{"formula": "ScZrCu2", "sg": "Pm", "xc": "r²SCAN", "elastic constant (C44) [GPa]": 66.8, "elastic constant (C55) [GPa]": 23.7, "elastic constant (C66) [GPa]": 57.3, "elastic constant (C15) [GPa]": 17.2, "elastic constant (C25) [GPa]": -12.7, "elastic constant (C35) [GPa]": 20.3}
{"formula": "Cr1 Cu1 F6 Rb1", "sg": "C2", "xc": "r²SCAN+U shifted to the HSE06 gap", "onset of direct absorption at 1 per μm [eV]": 4.86, "theoretical onset above band gap [eV]": 0.68, "onset of direct absorption at 10 per μm [eV]": 5.54, "direct absorption at 589 nm [per μm]": 0.00, "efficiency of an ideal solar cell 0.5 μm thick by direct absorption [%]": 0.0}
{"formula": "Ag3 Se3 Y1", "sg": "R-3", "xc": "r²SCAN", "elastic constant (C11) [GPa]": 71.5, "elastic constant (C12) [GPa]": 33.4, "elastic constant (C13) [GPa]": 31.1, "elastic constant (C33) [GPa]": 83.3, "elastic constant (C44) [GPa]": 26.6, "elastic constant (C14) [GPa]": 1.1}
{"formula": "Ca1 Ce1 O8 Pa2", "sg": "I-4m2", "xc": "r²SCAN", "mean Bader basin volume (Ca) [Å³]": 11.0, "mean Bader basin volume (Ce) [Å³]": 14.9, "mean Bader basin volume (Pa) [Å³]": 15.0, "mean Bader basin volume (O) [Å³]": 12.6}